{"compound": "VTiN2", "space_group": "R-3m", "system": "+2.4% uniaxial strain parallel to [11-20]", "method": "PBEsol+DMFT", "maximum long-time d-shell magnetic moment in the paramagnetic phase [μB]": 0.878, "largest instantaneous d-shell moment m_inst [μB]": 1.975, "m*/m_band": 2.039}
{"compound": "Sc5Ag4Si", "space_group": "P4/mmm", "method": "DFT (LDA)", "calculated energy band gap [eV]": 0.0}
{"compound": "CuSO4", "space_group": "I-4", "system": "on the lattice of AgSO4", "method": "DFT (r2SCAN)", "remark": "doubtful: the cells may be in different spin or electronic states, so their differences needn't come from the stated change", "total magnetic moment per atom [μ_B/atom]": 0.2}
{"compound": "Zn2CdMgO4", "space_group": "I-42m", "method": "DFT-PBEsol", "length of lattice vector a [angstrom]": 4.705, "cell length c [angstrom]": 9.232, "volumetric mass density [g/cm^3]": 5.387, "mean nearest-neighbor separation [angstrom]": 1.996}
{"compound": "Zn2Ag3Cu3Ba8", "space_group": "P1", "method": "DFT-PBEsol", "mean atomic volume [Å³/atom]": 33}
{"compound": "ZrCo2Al", "space_group": "P4/mmm", "system": "P4/mmm order with 33% unlike pairs", "method": "DFT-PBEsol", "DOS within ~0.4 eV of EF [states/eV per atom]": 0.734, "total energy with respect to the Fm-3m-ordered phase [meV/atom]": 124.4}
{"compound": "SrAg2", "space_group": "P6/mmm", "method": "DFT (r2SCAN)", "bulk modulus K [GPa]": 42}
{"compound": "strontium metatantalate (SrTa2O6)", "space_group": "P4/mmm", "system": "under biaxial strain of +2% in the (001) plane, other dimensions fixed", "method": "DFT-PBEsol", "remark": "doubtful", "average electron effective mass [m_e]": 0.41}
{"compound": "rock-salt HgO", "space_group": "Fm-3m", "system": "at 12 GPa", "method": "hybrid DFT (HSE06)", "DOS within ~0.2 eV of EF [states/eV per atom]": 0.238, "average vF [10⁵ m/s]": 3.481}
{"compound": "WHfSi", "space_group": "P-62m", "method": "PET-OMat-S (machine-learned potential)", "Hill shear modulus [GPa]": 94.43, "Hill Young's modulus EH [GPa]": 243.3, "single-crystal elastic constant C11 [GPa]": 322.2, "single-crystal elastic constant C12 [GPa]": 135.1, "single-crystal elastic constant C13 [GPa]": 144.9, "single-crystal elastic constant C33 [GPa]": 243.6}
{"compound": "GaIn2SbN4", "space_group": "Amm2", "method": "LAK", "DOS within ~0.2 eV of EF [states/eV per atom]": 0.099}
{"compound": "IrCr2", "space_group": "Cmcm", "system": "(001) plane strained biaxially by +3%", "method": "DFT-PBEsol", "strain energy [meV/atom]": 26.09, "average in-plane stress (tensile positive) [GPa]": 10.96}
{"compound": "VBaNaF6", "space_group": "P312", "system": "(0001) plane strained biaxially by +1%", "method": "sX-LDA", "highest spin moment of any atom [μB]": 1.925}
{"compound": "Ag2SiSe2S", "space_group": "Cmc21", "method": "DFT (r2SCAN)", "average electron effective mass [m_e]": 0.19}
{"compound": "Ba2PbBr3I3", "space_group": "P3", "method": "hybrid DFT (HSE06)", "calculated energy band gap [eV]": 3.8}
{"compound": "Cu2SrS2", "space_group": "I4/mmm", "method": "hybrid DFT (HSE06)", "calculated Eg^dir [eV]": 2.047}